DFT results

Q: What does B1WC give for SrAg2Se2 (space group C2/c)?
A: The computed E<sub>gap</sub> is 1.54 eV.

Q: What does r2SCAN give for Ag<sub>15</sub>P<sub>4</sub>S<sub>16</sub>Cl<sub>3</sub> (space group No. 220) ((110) biaxial strain, ε = +3%) (remark: doubtful: the cells may differ in a second way, such as a distortion that only some of them made, so their differences needn't come from the stated change)?
A: The computed E<sub>gap</sub> is 1.57 eV.